DFT results

1. amorphous SiO2 with 4.1 OH per nm², reaction O-H* + Mo(NtBu)2(NMe2)2 → O-Mo(NtBu)2(NMe2)* + HNMe2 (Mo(NtBu)2(NMe2)2 = bis(tert-butylimido)bis(dimethylamido)molybdenum) at a full inhibitor layer of acetic acid (bound by AcOH + OH* → C2H3O2* + H2O; 3.4 per nm²), less one molecule per cell,, 1.45 nm² cell, gas at 10 Pa: transition-state theory on optB88-vdW//r²SCAN+rVV10 (remark: not checked against measurements; an unconfirmed saddle; one patch of a glass that a learned potential made; the separated products may be too high; the slab has a lower form; with estimated vibrations) log10(r$_{net}$ / s⁻¹) per site at 150 °C, competing reactions neglected 4.2, log10(r$_{net}$ / s⁻¹) per site at 250 °C, competing reactions neglected 4.1, log10(r$_{net}$ / s⁻¹) per site at 350 °C, competing reactions neglected 4.1